DFT results

According to DFT-PBE, O6 Sr2 Ti1 Zr1 in I4/m (compare: mixture) has a V_atom (PBE) of 13.16 A^3/atom and a formation energy ΔEf at the Perdew–Burke–Ernzerhof level of -3.200 eV atom⁻¹.
According to DFT (r2SCAN), B2 Li2 Mn3 O7 in Cc has a ρ_calc of 3.57 g/cm^3, an energy above the convex hull of competing phases of 36 meV per atom and a cohesive energy of 5.47 eV atom⁻¹.
At the r²SCAN+U level, Ba1 Fe1 O4 Y1 in Pnma (remark: the magnetic order is undecided) shows a net magnetization of 0.00 Bohr magnetons per atom.
At the DFT-PBE level, K3LiGeO4 in C2 shows a V/N of 17.5 A^3/atom.
At the DFT (r2SCAN) level, Mg1 Ni1 Pb2 in Cmcm shows a V/N of 22.2 A^3/atom.
At the DFT-PBE level, Ba3 Cl1 I5 in P2/m shows a net magnetization of 0.00 Bohr magnetons per atom.
At the DD-r²SCANH level, Ca2SiB2O7 in P-421m shows a bandgap difference (lowest direct − fundamental, DD-r2SCANH) of 0.14 eV.
According to DFT-PBEsol, F4 K1 Ti1 in P4/mmm has a ΔEf of -3.15 eV atom⁻¹.
According to DFT (r2SCAN), Al1 B1 V1 in Cmcm has a ρ_calc of 4.54 g/cm^3, an energy above the convex hull of competing phases of 41 meV per atom, a cohesive energy of 5.40 eV atom⁻¹ and a total density of states (TDOS) at EF of 0.52 per eV per atom.
According to r²SCAN+rVV10, Br1 Cl1 Cr1 in Cm has a ΔEf of -1.21 eV atom⁻¹.
According to DFT (r2SCAN), SrMgTiO4 in C2/m has a net magnetization of 0.00 Bohr magnetons per atom.
At the DFT (r2SCAN) level, BiInO3 in Pna21 shows a shear elastic modulus of 48 GPa and a Young's modulus (Y) of 125 GPa.
At the DFT-PBE level, Ba2 Cl6 Fe1 in Fm-3m shows a ΔEf of -1.91 eV atom⁻¹.
At the DFT (r2SCAN) level, EuRhH3 in Pm-3m shows a largest atomic magnetic moment of 6.69 μB, a saturation magnetization of 1.58 T, a modulus of the electron spin polarization P(EF) of 76 % and a lowest energy among non-FM spin configurations, referenced to FM of 4 meV per magnetic atom.
According to DFT (r2SCAN), In2 Na1 Rh1 in Cmcm has a ΔEf of -0.32 eV atom⁻¹.
At the G0W0 from r²SCAN level, Br1 O12 P3 Sr5 in P6_3/m shows a lowest direct Eg^QP (G0W0 from r2SCAN) of 8.17 eV and an energy of the minimum direct gap above Eg in r²SCAN-based G₀W₀ of 0.09 eV.